| compound | symmetry | functional | remark | highest-frequency Γ mode without LO–TO splitting [cm⁻¹] |
|---|---|---|---|---|
| HfCrSi2C4 | No. 156 | r2SCAN meta-GGA | without LO-TO splitting | 869 |
| InGa6P7 | No. 160 | DFT (PBEsol) | without LO-TO splitting | 385 |